DFT results

Cu4HfTe4 (P-43m, #215) was studied in r2SCAN+rVV10, where its bulk modulus K equals 65 GPa.

Mg24Zn7TiTe32 (P-43m) was studied in r2SCAN+rVV10, where its bulk modulus K equals 41 GPa.

Within r2SCAN+rVV10, Hg24Zn7TaSe32 (I-42m, #121) is found to have a bulk modulus K of 51 GPa.

Within r2SCAN+rVV10, BaMg4Ge3 (P4/mmm, #123) is found to have a bulk modulus K of 53 GPa.

Within r2SCAN+U, Cu16Mg7TiO32 (C2, #5) is found to have a bulk modulus K of 86 GPa.

Within r²SCAN, Bi6NpO12 (R-3) is found to have a bulk modulus K of 58 GPa.

Er2CoGe6 (Amm2, #38) was studied in r2SCAN+rVV10, where its bulk modulus K equals 98 GPa.

Li8Cd (I4/mmm, #139) was studied in r²SCAN, where its bulk modulus K equals 17 GPa.

Within r2SCAN+U, Sr15Cu8SnO24 (P1, #1) is found to have a bulk modulus K of 103 GPa.

Within r²SCAN, olivine LiInGeO4 is found to have a bulk modulus K of 104 GPa.

RbIn (R-3m, #166) was studied in r2SCAN+rVV10, where its bulk modulus K equals 6 GPa.

Within r²SCAN, HfTa4C5 (I4/m) is found to have a bulk modulus K of 321 GPa.

PdAlO2 (R-3m, #166) was studied in r²SCAN, where its bulk modulus K equals 207 GPa.

WNiP (P-62m, #189) was studied in r²SCAN, where its bulk modulus K equals 272 GPa.

CdAl4Sb4Te (R3m, #160) was studied in r²SCAN, where its bulk modulus K equals 52 GPa.

Gd3GaO6 (Cmc21, #36) was studied in r2SCAN+rVV10, where its bulk modulus K equals 149 GPa.